amorphous 4:1:1 indium-gallium-zinc oxide, In atom (neighbours O at 2.07, 2.11, 2.12 and 2.29 Å; H at 2.40 Å; nearest metal Zn at 2.90 Å; 1.94 Å from the defect) at an O vacancy with one H 3.5 Å away (charge 0; as H on metal; the missing O was bonded to 2 In, 1 Ga and 1 Zn; the metals nearest to the vacant site are Zn at 1.9 Å, In at 1.9 Å, Zn at 2.7 Å, In at 2.7 Å and In at 3.5 Å) | LAK on r2SCAN geometries (remark: not checked against measurements; a learned potential made the glass; it may ionize in a larger cell; the isotropic part lacks core polarization; this form is never the stable one in HSE06) | Fermi contact term for ¹¹⁵In: 1493 MHz | ¹¹⁵In hyperfine interaction along the principal axis of weakest coupling: 1434 MHz | principal hyperfine parameter A$_{ii}$ of ¹¹⁵In (second largest in magnitude): 1437 MHz | largest-magnitude principal value of the ¹¹⁵In hyperfine tensor: 1608 MHz
ZnInGaO4 (space group R3m), Co on Zn's site, ordered model, charge +1, 4 unpaired electrons, no free-carrier scattering, 1e20 defects/cm³ | r2SCAN + T-matrix and Boltzmann transport (remark: this method missed its lab check on dopants that give free carriers; the defect's scattering is probably a little low; leaves out scattering by the defect's spin or reorientation; the change in the bonds probably reaches beyond the atoms calculated; the real, disordered material conducts heat much less well) | average rate of phonon scattering by defects at 0.5 THz from bond-stiffness changes alone: 0.0035 ns⁻¹ | average rate of phonon scattering by defects at 1 THz from bond-stiffness changes alone: 0.072 ns⁻¹ | average rate of phonon scattering by defects at 1.5 THz from bond-stiffness changes alone: 0.61 ns⁻¹ | average rate of phonon scattering by defects at 2 THz from bond-stiffness changes alone: 3.2 ns⁻¹ | average rate of phonon scattering by defects at 3 THz from bond-stiffness changes alone: 31 ns⁻¹ | average rate of phonon scattering by defects at 4 THz from bond-stiffness changes alone: 22 ns⁻¹
gaseous W(NH2)2Br3 | ωB97X-D3(BJ) | magnitude of the dipole moment: 1.71 D
HfZrO$_{4}$ (space group Pc), defect pair of fluorine substituting for oxygen and fluorine substituting for oxygen, polar orthorhombic phase, Hf and Zr in alternate (001) planes, charge -1, spin 1/2, on the O site with 1 Hf and 2 Zr at a mean 2.11 Å and the O site with 1 Hf and 2 Zr at a mean 2.11 Å, about C1 symmetry, nucleus: Hf with 7 O at 2.04 to 2.23 Å, 3.5 Å from the atom with the most spin | PBEsol on HSE06 geometries (remark: hardly checked against measurements for such a metal; this charge is never the stable one; the isotropic part lacks core polarization) | Hf-177 isotropic HFCC: -6.25 MHz | axial part (A∥ − A$_{iso}$)/2 of the ¹⁷⁷Hf hyperfine tensor: 2.82 MHz
alpha-quartz SiO2 (space group P3221), P on Si's site next to a vacancy of Si, net spin 0 μB at charge -1 and 1 μB at charge -2 | r2SCAN (remark: a lower electronic state was found; one charge is never the lowest (negative U); one vibration describes it poorly; such barriers missed their lab check, and real ones can be far lower) | classical electron-capture energy barrier from the crossing of the configuration-coordinate curves, initial charge -1: 0.16 eV
reaction MoH2Cp2* → MoH2(Cp)* + (Cp)* on Si-terminated tetragonal MoSi2(112) precovered with 19.4 Mo per nm², slab cell with a surface area of 1.65 nm² | RPBE//rev-vdW-DF2 (remark: the surface itself rearranges; the clean surface's value is doubtful; DFT didn't follow the whole path) | TS energy shift, covered minus clean surface, gas-referenced: -2.68 eV
the reactant complex of the gas-phase protolysis Hf(CH3O)3(NH2) + NH3 → Hf(CH3O)2(NH2)2 + CH3OH, singlet | ωB97X-D3(BJ) | d(Hf–O) for the bond broken by the reaction: 1.99 Å | Hf-O Mayer bond order (bond broken by the reaction): 0.93 | d(H–N) for the bond broken by the reaction: 1.02 Å | H-N Mayer bond order (bond broken by the reaction): 0.97 | r_Hf–N (bond formed during the reaction): 2.42 Å | Mayer bond order of the Hf–N bond formed in the reaction: 0.31
cyclo-CH$_{2}$CH$_{2}$CH$_{2}$CH$_{2}$CH$_{2}$CH$_{2}$CH$_{2}$CH$_{2}$ adsorption structure on Pt(111) | r2SCAN+rVV10//rev-vdW-DF2 (remark: the same calculation in rev-vdW-DF2 missed its lab check) | surface binding energy of the adsorbate, E$_{b}$ (negative if bound): -1.08 eV | formation energy w.r.t. CH$_{4}$(g) + H$_{2}$(g): 5.11 eV